Calculated properties

Task: estimate the r²SCAN+rVV10 result for Be(H2PO2)2 (P41212).
Answer: ω_max 2483 cm⁻¹

Q: What does r²SCAN+U give for NiSeO4·H2O (C2/c)?
A: The ω_max is 3313 cm⁻¹, the highest Γ-point LO phonon wavenumber is 3311 cm⁻¹, the ⟨ωph⟩ is 696 cm⁻¹, the Debye temperature from the mean phonon frequency is 1336 K, the largest phonon band gap is 1577 cm⁻¹ and the zero-point vibrational energy is 129.5 meV/atom.

Q: What does r2SCAN give for CuWO4 (P-1)?
A: The ω_max is 1015 cm⁻¹, the highest Γ-point LO phonon wavenumber is 1012 cm⁻¹, the ⟨ωph⟩ is 385 cm⁻¹, the Debye temperature from the mean phonon frequency is 738 K, the largest phonon band gap is 78 cm⁻¹ and the zero-point vibrational energy is 71.6 meV/atom.

Task: estimate the r2SCAN result for Zn2TeO5 (C2/c).
Answer: ω_max 779 cm⁻¹, highest Γ-point LO phonon wavenumber 779 cm⁻¹, ⟨ωph⟩ 360 cm⁻¹, Debye temperature from the mean phonon frequency 690 K, largest phonon band gap 0 cm⁻¹ and zero-point vibrational energy 66.9 meV/atom